First-principles data

With PBE+D3, we obtain for SiSeS in I2₁2₁2₁, no. 24 (remark: doubtful: it includes the strain energy of another functional's geometry) an energy of mixing from SiS2 and SiSe2 in the I-42d structure of 8.006 meV/atom.

With LDA, we obtain for the (10-10) facet of wurtzite boron monophosphide in P6₃mc, no. 186 (16.6-Å-thick slab) an ionization potential of 5.12 eV.

With LDA, we obtain for the (100) facet of RuCuAl₄ in I422, no. 97 (6.0-Å-thick slab) a surface energy of 2.06 J/m².

Calculations on a two-dimensional (2D) nanosheet of Ga₆Te₂SeS₃ with PBE yield an ionization potential of 5.70 eV.